Simulation summary

Within PET-OMat-S (machine-learned potential), a neutral interstitial N atom (N_i) in Ta2NbC3 (P-3m1) (24-atom simulation cell, with respect to the elemental phases) is found to have a defect formation energy of 3.98 eV.
Within LDA, a neutral Zn vacancy (site 3 of 5) in CdZn5S6 (P3m1) (48-atom cell, from the pure elements) (remark: doubtful: it includes the strain energy of another functional's geometry) is found to have a defect formation energy of 4.12 eV.
A neutral interstitial F atom (F_i) in InGaO3 (P6_3/mmc) (30-atom simulation cell, with respect to the elemental phases) was studied in PBE, where its defect formation energy equals 0.70 eV.
Within SevenNet-l3i5 (machine-learned potential), a neutral Ta vacancy defect (Vac_Ta) (site 1 of 3) in ZrTa2C3 (P2/m) (24-atom simulation cell, with respect to the elemental phases) is found to have a defect formation energy of 5.06 eV.
A neutral interstitial B atom (B_i) in NbVC (P3m1) (27-atom simulation cell, with respect to the elemental phases) was studied in r²SCAN, where its defect formation energy equals -0.71 eV.
Within r²SCAN, a neutral Sn vacancy in Sn3SSe5 (P31m) (27-atom cell, from the pure elements) (remark: doubtful: it includes the strain energy of another functional's geometry) is found to have a defect formation energy of 3.28 eV.
The neutral Y self-interstitial (Y_i) in yttrium orthoaluminate (R32) (40-atom simulation cell, with respect to the elemental phases) was studied in LDA (remark: doubtful: it includes the strain energy of another functional's geometry), where its defect formation energy equals 2.25 eV.
Within LDA, a neutral Ge vacancy defect (Vac_Ge) in GeSb2STe3 (R3m) (28-atom simulation cell, with respect to the elemental phases) is found to have a defect formation energy of 1.18 eV.
A neutral Al-on-Re antisite in Re2Al (I4/mmm) (27-atom cell, Al-rich) was studied in PBE (remark: doubtful: it includes the strain energy of another functional's geometry), where its defect formation energy equals 1.05 eV.
Within PBEsol, neutral antisite As on the Al sublattice (As_Al) in ordered Ga0.75Al0.25As (Amm2) (32-atom simulation cell, with respect to the elemental phases) is found to have a defect formation energy of 2.30 eV.
Within PET-OMat-S (machine-learned potential), a neutral interstitial C atom (C_i) in CaMg14Mn (Amm2) (32-atom simulation cell, with respect to the elemental phases) is found to have a defect formation energy of 0.55 eV.
A neutral N vacancy defect (Vac_N) (site 3 of 3) in In2Ga2N3As (Pm) (32-atom simulation cell, with respect to the elemental phases) was studied in LAK (remark: doubtful: it includes the strain energy of another functional's geometry), where its defect formation energy equals 2.43 eV.
Neutral antisite Ru on the Al sublattice (Ru_Al) in ordered RuGa0.5Al0.5 (P4/mmm) (32-atom simulation cell, with respect to the elemental phases) was studied in PET-OMAD-S (machine-learned potential), where its defect formation energy equals 1.77 eV.
Within PBEsol, the neutral Si self-interstitial (Si_i) in TaSi4C5 (P3m1) (40-atom simulation cell, with respect to the elemental phases) (remark: doubtful: it includes the strain energy of another functional's geometry) is found to have a defect formation energy of 2.30 eV.
Within PBE, a neutral interstitial H atom (H_i) in face-centered cubic platinum (27-atom simulation cell, with respect to the elemental phases) (remark: doubtful: it includes the strain energy of another functional's geometry) is found to have a defect formation energy of 0.89 eV.
A neutral O interstitial in FeB-type TiSi (Pnma) (32-atom cell, Si-rich) was studied in LDA (remark: doubtful: it includes the strain energy of another functional's geometry), where its defect formation energy equals -2.01 eV.
Within WC, the neutral Nb self-interstitial (Nb_i) in ilmenite-type LN (R-3) (40-atom simulation cell, with respect to the elemental phases) (remark: doubtful: it includes the strain energy of another functional's geometry) is found to have a defect formation energy of 1.84 eV.
Neutral antisite Si on the Sn sublattice (Si_Sn) in SnSiS2Se2 (C2) (30-atom supercell at +3% (001) epitaxial strain ({110} in tetragonal indexing), pure-element chemical potentials) was studied in PET-MAD-S 1.6+D3(BJ) (machine-learned potential), where its defect formation energy equals -0.37 eV.
Within PBE, a neutral Si vacancy in zinc-blende SiGe (F-43m) (32-atom cell, Si-rich) (remark: doubtful) is found to have a defect formation energy of 2.73 eV.
Within PBEsol, neutral antisite Zn on the Sn sublattice (Zn_Sn) in zinc tin phosphide (P-4m2) (32-atom simulation cell, with respect to the elemental phases) (remark: doubtful: it includes the strain energy of another functional's geometry) is found to have a defect formation energy of 1.26 eV.
A neutral Sr vacancy defect (Vac_Sr) in Sr2TiNbO6 (Fm-3m) (30-atom simulation cell, with respect to the elemental phases) was studied in SevenNet-0 (machine-learned potential), where its defect formation energy equals 2.88 eV.
Neutral antisite Ge on the Zr sublattice (Ge_Zr) (8-fold site) in Zr3GeO8 (I-42m) (24-atom simulation cell, with respect to the elemental phases) was studied in PBEsol (remark: doubtful: it includes the strain energy of another functional's geometry), where its defect formation energy equals 8.29 eV.
Within MS2, a neutral Ru vacancy defect (Vac_Ru) in CoRuAl2 (Fm-3m) (32-atom simulation cell, with respect to the elemental phases) (remark: doubtful: it includes the strain energy of another functional's geometry) is found to have a defect formation energy of 2.31 eV.
Within PBEsol, a neutral N vacancy (next to 6 Zr) in ZrTiN2 (R-3m) (32-atom cell, from the pure elements) is found to have a defect formation energy of 3.40 eV.